{"compound": "ordered Ta0.25Nb0.75Mo", "space_group": "Pmmm, #47", "system": "neutral antisite Mo on the Nb sublattice (Mo(Nb)) (site 1 of 2), simulation box of 32 atoms", "method": "r²SCAN", "electronic density of states near the Fermi level (within about 0.4 eV) [states/eV per atom]": 0.652}
{"compound": "Al2S3", "space_group": "R-3c, #167", "method": "PET-MAD-S 1.6 (machine-learned potential)", "formation energy per atom [eV/atom]": -1.23, "expt.": "Al2S3 (P61): formation enthalpy -724 kJ/mol, or -1.501 eV/atom (single crystal, 298 K)"}
{"compound": "Cu2SnBr6", "space_group": "R-3", "method": "HISS", "calculated minimum direct band gap [eV]": 2.139}
{"compound": "BaMgPdAl", "space_group": "R3m, #160", "method": "GGA-PBEsol", "volume per atom [Å^3/atom]": 26.3}
{"compound": "MgScPtCu", "space_group": "F-43m, #216", "system": "Ga-on-Pt substitution (Ga(Pt)), 1/8 substitution", "method": "PET-OMat-S (machine-learned potential)", "energy of substitution [eV]": 1.48}
{"compound": "AgPd5Al9", "space_group": "R3, #146", "method": "HSE", "formation energy per atom [eV/atom]": -0.78}
{"compound": "TaPd9Ga2", "space_group": "P4/mmm, #123", "system": "neutral antisite Pd on the Ga sublattice (Pd(Ga)), 48-atom cell, chemical potentials of the pure elements", "method": "GGA-PBEsol", "ΔE_f [eV]": 2.26}
{"compound": "NbW4Mo", "space_group": "P3m1, #156", "method": "r²SCAN", "electronic density of states near the Fermi level (within about 0.4 eV) [states/eV per atom]": 0.425}
{"compound": "Ba2GeO2Te2", "space_group": "P21/m", "system": "(010) surface, 6.4 Å film", "method": "HSE", "calculated minimum direct band gap [eV]": 2.986}
{"compound": "CrNi4(001) surface", "space_group": "I4/m, #87", "system": "6.9 Å thin film", "method": "GGA-PBEsol", "work function Φ [eV]": 4.88}
{"compound": "CrTi3C2N2", "space_group": "P4mm", "method": "TM", "electronic density of states near the Fermi level (within about 0.4 eV) [states/eV per atom]": 0.239, "highest spin moment of any atom [μ_B]": 2.210}
{"compound": "ordered Ta0.75Nb0.25P", "space_group": "Pmm2, #25", "system": "neutral vacant P site (Va(P)) (site 1 of 4), simulation box of 32 atoms", "method": "GAM", "electronic density of states near the Fermi level (within about 0.4 eV) [states/eV per atom]": 0.290}
{"compound": "Ti5In3", "space_group": "Cmmm, #65", "system": "neutral vacant In site (Va(In)) (next to 4 In and 8 Ti), 32-site supercell, μ_In at the In-rich limit", "method": "r²SCAN", "ΔE_f [eV]": 2.10}
{"compound": "Cd5HgS4Se2", "space_group": "P3m1, #156", "system": "neutral vacant Cd site (Va(Cd)) (site 4 of 5), simulation box of 36 atoms", "method": "HSE", "remark": "doubtful: the moment doesn't fit the electron count, so bands are partly filled on this k-mesh", "calculated maximum gap around the Fermi energy [eV]": 1.098, "calculated HOMO-LUMO gap [eV]": 0.000, "net magnetic moment of the simulation cell (spin only) [μ_B]": 1, "highest spin moment of any atom [μ_B]": 0.454}
{"compound": "Sn3PtS3Se5", "space_group": "P3m1, #156", "system": "Zr-on-Pt substitution (Zr(Pt)), 1/4 substitution", "method": "r2SCAN+rVV10", "energy of substitution [eV]": -2.96}
{"compound": "Ba3Ag4Sn2(001) surface", "space_group": "C2/m, #12", "system": "9.3 Å thin film", "method": "HSE", "electronic density of states near the Fermi level (within about 0.2 eV) [states/eV per atom]": 0.589}
{"compound": "ordered Si0.5Ge0.5O2", "space_group": "I-4, #82", "method": "PET-OMAD-S (machine-learned potential)", "formation energy referenced to the I-42d phases of SiO2 and GeO2 [meV atom⁻¹]": 11.98}
{"compound": "Ir5Co4", "space_group": "I4/mmm, #139", "method": "optB88-vdW", "remark": "not the ground state; doubtful: it includes the strain energy of another functional's geometry", "formation energy per atom [eV/atom]": 0.07}
{"compound": "Ge6SSe4Te", "space_group": "P1, #1", "system": "neutral interstitial Cu atom (Cu(i)), 24-atom cell, chemical potentials of the pure elements", "method": "GGA-PBEsol", "ΔE_f [eV]": 1.31}
{"compound": "Pd6AuIn5", "space_group": "Immm, #71", "method": "GGA-PBEsol", "volume per atom [Å^3/atom]": 16.9}
{"compound": "Y6RuGa2", "space_group": "P-62m", "system": "(10-10) surface, 20.0 Å film", "method": "optPBE-vdW", "electronic density of states near the Fermi level (within about 0.2 eV) [states/eV per atom]": 1.171}
{"compound": "PdNiGe", "space_group": "P4/nmm, #129", "method": "r2SCAN+rVV10", "electronic density of states near the Fermi level (within about 0.4 eV) [states/eV per atom]": 0.204}
{"compound": "Ba4Ag2N", "space_group": "P21/m", "system": "(010) surface, 11.5 Å film", "method": "HSE", "remark": "doubtful: the cells may differ in a second way, such as a distortion that only some of them made, so their differences needn't come from the stated change", "work function Φ [eV]": 2.17}
{"compound": "Sr3Zn2Sn4(110) surface", "space_group": "C2/m, #12", "system": "8.7 Å thin film", "method": "GGA-PBEsol", "work function Φ [eV]": 3.24}
{"compound": "BaNiSnGe2", "space_group": "I4mm", "system": "(100) surface, 6.9 Å film", "method": "GGA-PBEsol", "work function Φ [eV]": 3.57}
{"compound": "Ti3Mo3Al2", "space_group": "R32, #155", "method": "r²SCAN", "lattice parameter along the a axis [Å]": 7.102, "unit-cell parameter c [Å]": 8.625}
{"compound": "CaC6", "space_group": "R-3m", "system": "(10-10) surface, 6.2 Å film", "method": "HSE", "calculated bandgap [eV]": 0.00, "expt.": "bulk CaC6 (R-3m): band gap 0 eV (a metal, no gap)"}
{"compound": "Cu2CrS4", "space_group": "P-42m, #111", "method": "r2SCAN+rVV10", "stiffness matrix element C44 [GPa]": 8.37, "Poisson's ratio (Voigt–Reuss–Hill average)": 0.262}
{"compound": "Ti4Cu3Al", "space_group": "P4mm", "system": "neutral Ti vacancy (site 3 of 4), 32-atom cell", "method": "HSE", "electronic density of states near the Fermi level (within about 0.4 eV) [states/eV per atom]": 0.441}
{"compound": "Cu4Si(110) surface", "space_group": "I4/m, #87", "system": "4.0 Å thin film", "method": "rev-vdW-DF2", "electronic density of states near the Fermi level (within about 0.2 eV) [states/eV per atom]": 0.500}
{"compound": "RuB", "space_group": "P-6m2", "system": "(11-20) surface, 9.9 Å film", "method": "optPBE-vdW", "work function Φ [eV]": 4.63}
{"compound": "CdHgSTe", "space_group": "P3m1, #156", "system": "neutral antisite Cd on the Te sublattice (Cd(Te)) (site 3 of 3), 36-atom cell, chemical potentials of the pure elements", "method": "OFR2", "remark": "doubtful: it includes the strain energy of another functional's geometry", "ΔE_f [eV]": 2.21}